Calculated properties

We ran r2SCAN ΔSCF on r2SCAN+rVV10 geometries on an N atom (in C6H18HfN3; bonded to 2 C and Hf, and to Hf of the surface; one of 2 alike) of the adsorbed product of the step O-H* + HfCp(NMe2)3 → O-Hf(NMe2)3* + CpH on surface-hydroxylated m-HfO2(-111) (2.3 OH_t and 2.3 OH_br per nm²) (θ = 0.76 nm⁻²) (remark: not checked against measurements; the product may have lower forms) and found that its N 1s core-level shift (CLS) vs. N bonded to 2 C and Hf in gas-phase CpHf(NMe2)3, averaged over 3 such atoms is 0.21 eV, its initial-state N 1s binding energy shift vs. N bonded to 2 C and Hf in gas-phase HfCp(NMe2)3, mean of 3 such atoms is 1.19 eV and its screening contribution to the N 1s binding-energy shift relative to N bonded to 2 C and Hf in cyclopentadienyltris(dimethylamido)hafnium vapour, averaged over 3 such atoms is -0.98 eV. We ran DFT (PBEsol) on the band of the rock of CH3 bonded to C (mixed with the C-C stretch of CH2 bonded to C and Si; wag of CH2 bonded to C and Si; one mode per cell) at the reacting site after the step O-H* + Si(nPr)Cl3 → O-Si(nPr)Cl2* + HCl on SiO2 (amorphous, surface OH: 4.1 nm⁻²) (lateral cell size 1.5 nm²) (remark: not checked against measurements; one small patch, and a learned potential made the glass; the product may have lower forms; rough, from few k-points) and found that its IR intensity per cell summed over both in-plane directions is 33 km/mol. When the etch step (*Si)2(*SiI)SiI + H2O(g) + H2O(g) → (*Si)2(*SiI)Si(OH) + HI(g) + H2O(g) (H2O replacing I, with a second H2O as the proton's relay) on Si(100)-(2×1), with one I on each dimer atom (1.18 nm² cell) is calculated with HSE06-D3(BJ)//r2SCAN+rVV10 (remark: r2SCAN+rVV10 missed its lab check on barriers; a higher saddle may lie on the way; includes the strain of a crowded layer), the activation energy from the adsorbed state is 1.18 eV and the E_TS (relative to separated reactants) is 0.60 eV.